[GGA-PBE] Ba1 Si1 in Cmcm: electronic density of states near the Fermi level (within about 0.2 eV) = 0.306 states/eV per atom
[r²SCAN] B2 Ni1 Ta1 in Pnma, (001) facet, thickness t = 4.1 Å: electronic density of states near the Fermi level (within about 0.2 eV) = 0.551 states/eV per atom
[GGA-PBE] ω-Ti, (112̄0) facet, thickness t = 9.1 Å: electronic density of states near the Fermi level (within about 0.2 eV) = 1.597 states/eV per atom
[RPBE] Co1 Fe1 Pt1 in Imm2, (100) facet, thickness t = 6.6 Å: electronic density of states near the Fermi level (within about 0.2 eV) = 1.000 states/eV per atom, spin polarisation near the Fermi level = -57.90 %, largest atomic spin magnetic moment = 2.957 Bohr magnetons